r2SCAN+D4 run on trigonal (PSCl3)(SCl3)(PCl6) in P3 finished: calculated smallest direct gap = 1.90 eV
r2SCAN+U run on orthorhombic La2Co2O5 in Ima2 finished: calculated smallest direct gap = 2.42 eV
hybrid DFT (HSE06) run on cubic KBaBiWO6 in F-43m finished: calculated smallest direct gap = 3.03 eV
DFT (r2SCAN) run on rhombohedral Cu3Cr3S4I4 in R3m finished: calculated smallest direct gap = 0.26 eV